Computed values

formula	case	functional	remark	result
bare W(110)	reaction C5H5* + H* → CpH (ligand's removal by adsorbed hydrogen; following CpH → C5H5* + H*), 1.13 nm² cell	transition-state theory on rev-vdW-DF2//r2SCAN+rVV10	not checked against measurements; the products lie above the transition state	log10 of the rate constant of crossing the barrier in s⁻¹ (100 °C) 1.4; log10 of the rate constant of crossing the barrier in s⁻¹ (200 °C) 3.9; log10 of the rate constant of crossing the barrier in s⁻¹ (300 °C) 5.6; log10 of the rate constant of crossing the barrier in s⁻¹ (400 °C) 6.7
bare anatase TiO2(101)	ordered monolayer of the thiol C6H6S (R-SH → RS* + H*, R = phenyl, H* on a surface anion)	optB88-vdW on rev-vdW-DF2 geometries	not checked against measurements; a small difference, which magnifies errors	reaction energy per added molecule (on going from 3.45 to 5.17 per nm², negative if favourable) -0.2 eV
the gas-phase dissociation PCl2Br → PClBr + Cl	-	ωB97M-V//ωB97X-D3(BJ)	not checked against measurements	bond dissociation energy at 0 K 3.29 eV
Σ19 (32-50)[0001] symmetric tilt grain boundary in hcp Hf	-	DFT-PBEsol	the same calculation in r2SCAN missed its lab check; may depend on the cell's size	grain boundary energy 0.577 J/m²
SiCl3CH2CHCH2(ads) on NiSi2(111) with Si termination	-	r2SCAN+rVV10//rev-vdW-DF2	the same calculation in rev-vdW-DF2 missed its lab check on binding energies	harmonic free energy of adsorption at 10 Pa (200 °C) 0.19 eV; harmonic free energy of adsorption at 10 Pa (300 °C) 0.50 eV; harmonic free energy of adsorption at 10 Pa (400 °C) 0.80 eV
polar orthorhombic (Pca21) HfO2 with Te on 12.5% of the cation sites	no applied stress, one SQS realization with cell contents Hf28Te4O64	DFT-PBEsol	-	mean static permittivity (at fixed strain) 26.4; static permittivity along the long axis a (at fixed strain) 26.5; static permittivity along b (at fixed strain) 28.4; static permittivity along the polar axis c (at fixed strain) 24.4
unsupported ultrathin film of alpha-phase Al2O3 (corundum, R-3c) consisting of 6 cation layers parallel to (0001)	hkl relative to a 4.8 Å × 4.8 Å × 13.0 Å cell, unpassivated	one-shot HSE06 on r2SCAN+rVV10 orbitals and geometries	not checked against measurements; the k-mesh can miss a band edge	electron affinity (from the bulk band edge, mean of both faces) -0.54 eV
gas-phase ion-pair formation e⁻ + Mo(allyl)(CO) → Mo(CO)⁺ + allyl⁻ + e⁻	-	r2SCAN-D4//ωB97X-D3(BJ)	not checked against measurements; a ground state's spin is unsure	thermochemical threshold energy at 0 K 9.09 eV
addition MoO2I2(g) + SiH2Cl2(g) → MoO(SiH2ClO)ClI2(g)	-	ωB97X-D3(BJ)	-	activation entropy at 298 K and 1 bar (from separated reactants, singlet path) -182.6 J/(mol K); zero-point contribution to the activation enthalpy (from separated reactants, singlet path) 3.5 kJ/mol
single gas-phase pair of neutral Sn and Te atoms	state: lowest found, energy reference: free atoms	scalar-relativistic r2SCAN	not checked against measurements	interaction energy (0.8 Å apart) 744.6 eV; interaction energy (0.9 Å apart) 475.3 eV; interaction energy (1 Å apart) 301.1 eV; interaction energy (1.1 Å apart) 191.9 eV; interaction energy (1.2 Å apart) 123.9 eV; interaction energy (1.3 Å apart) 80.99 eV
Ru(CH3C(CH)C(CH2)CH3)(CO)3 adsorbed on Ru(10-15)	-	rev-vdW-DF2	-	shortest bond from adsorbate Ru to surface Ru 2.71 Å; shortest bond from adsorbate C to surface Ru 1.99 Å; shortest bond from adsorbate O to surface Ru 2.38 Å; longest Ru-C bond length within the adsorbate 2.31 Å; C-H bond length within the adsorbate 1.15 Å; longest C-C bond length within the adsorbate 1.52 Å
single gas-phase pair of neutral Pd and Sn atoms	in the lowest electronic state located	scalar-relativistic r2SCAN	-	energy of the next electron configuration found above the lowest (1 Å apart) 0.57 eV; energy of the next electron configuration found above the lowest (1.1 Å apart) 0.39 eV; energy of the next electron configuration found above the lowest (1.3 Å apart) 0.35 eV; energy of the next electron configuration found above the lowest (1.4 Å apart) 0.23 eV; energy of the next electron configuration found above the lowest (1.5 Å apart) 0.20 eV; energy of the next electron configuration found above the lowest (1.6 Å apart) 0.13 eV
Cl/Si0.5Ge0.5(100)-(2×1) (one Cl per dimer atom) + 19.6 O(ads) per nm²	removal of one surface atom as GeCl(g), 1.23 nm² supercell	rev-vdW-DF2//r2SCAN+rVV10	not checked against measurements; a rebuilt layer, which a real surface needn't reach; an upper bound; one random arrangement of the alloy	removal energy (at the easiest site found, with any ligands taken from the surface) 5.06 eV
CH2C(C)CCH adsorbed on Ru/Si-terminated CsCl-type RuSi(110)	-	optB88-vdW//rev-vdW-DF2	the same calculation in rev-vdW-DF2 missed its lab check	formation energy (against CH4(g) and H2(g)) 7.30 eV
octafluorocyclobutane adsorbed on bare bixbyite In2O3(111)	undissociated, 0.56 molecules/nm²	r2SCAN+rVV10	-	deformation energy of the surface 0.00 eV; deformation energy of the adsorbate 0.03 eV; interaction energy of the deformed adsorbate and surface -0.66 eV; nonlocal dispersion term of the adsorption energy -0.39 eV
In-Ga-O in the amorphous phase (In:Ga at. ratio 1:1)	In atom (with a share of the trapped electrons; neighbours O at 2.09, 2.18, 2.24 and 2.36 Å; nearest metal In at 2.98 Å; 1.72 Å from the defect) at an O vacancy (charge 0; the missing O was bonded to 3 In; nearest metals In at 1.7 Å, In at 1.9 Å, In at 2.6 Å, Ga at 3.4 Å and Ga at 3.5 Å)	r2SCAN ΔSCF	not checked against measurements; a learned potential made the glass	core-level In 3d binding-energy shift (relative to its element's mean in the defect-free film) -0.19 eV